Calculated properties

CaGa2Sb2 (#166), (10-14) face by r²SCAN → surface energy 0.42 J/m²
Mn2SnO6 (#162), (10-11) face by r²SCAN → surface energy 1.33 J/m²
Cu24Al7Sn (I4/mmm), (213) surface by r²SCAN → surface energy 1.61 J/m²
Ba2PbO2(SO4) (#36), (010) face by r²SCAN → surface energy 0.29 J/m²
CsCo3O6 (#193), (0001) face by r²SCAN → surface energy 0.38 J/m²
Hg3ZnS4 (#121), (101) face by r²SCAN → surface energy 0.35 J/m²
Ti3ReO (#63), (130) face by r²SCAN → surface energy 1.95 J/m²
Gd3TiO5N (#36), (100) face by r²SCAN → surface energy 1.32 J/m²
AcVO3 (C2/c), (10-1) surface by r²SCAN → surface energy 1.34 J/m²
RhIrP (#216), (110) face by r²SCAN → surface energy 1.95 J/m²
MnFeSi2 (#4), (201) face by r²SCAN → surface energy 1.98 J/m²
GdIn23As8Se24 (#8), (001) face by r²SCAN+rVV10 (remark: may be polar) → surface energy 0.52 J/m²
W6Fe6C (#227), (110) face by r²SCAN → surface energy 3.20 J/m²
RhPtP (#216), (111) face by r²SCAN → surface energy 1.04 J/m²
Cs2AuH2 (#139), (213) face by r²SCAN+rVV10 → surface energy 0.20 J/m²
TiGeSi (#63), (151) face by r²SCAN → surface energy 1.28 J/m²
L10 NiPt (P4/mmm), (201) surface by r²SCAN → surface energy 2.00 J/m²
Cd15Zn16AlPTe31 (#8), (100) face by r²SCAN → surface energy 0.28 J/m²
CuCd2InSe4 (#8), (010) face by r²SCAN+rVV10 → surface energy 0.46 J/m²
CaCu2TiO4 (#13), (001) face by r²SCAN → surface energy 0.53 J/m²
8H-SiC (P63mc), (10-11) surface by r²SCAN+rVV10 (remark: may be polar) → surface energy 3.94 J/m²; vs measured: SiC (hexagonal, P63mc): mean surface energy 3 J/m²
Sr2Ga2Se5 (#61), (001) face by r²SCAN+rVV10 → surface energy 0.65 J/m²
hafnium titanate (#13), (011) face by r²SCAN+U → surface energy 1.46 J/m²
RhPt2 (Cmcm), (111) surface by r²SCAN+rVV10 → surface energy 2.53 J/m²
Mg2Ta2Mo3N8 (#63), (010) face by r²SCAN (remark: may be polar) → surface energy 2.57 J/m²
AuAl (#62), (210) face by LDA → surface energy 1.26 J/m²
Zn2Ni11O13 (Immm), (011) surface by r²SCAN+U → surface energy 1.31 J/m²
CuNb2O6 (P21/c), (111) surface by r²SCAN+U+rVV10 → surface energy 1.07 J/m²
BaAu2O2 (I41/amd), (101) surface by r²SCAN → surface energy 0.77 J/m²
Cd2Be3Se5 (#5), (10-2) face by r²SCAN+rVV10 → surface energy 0.56 J/m²
As23Se2S24Br23 (P1), (101) surface by r²SCAN+rVV10 → surface energy 0.18 J/m²
Cu16Ta9Nb6WO48 (C2), (110) surface by r²SCAN (remark: perhaps lowered by a distortion) → surface energy 0.66 J/m²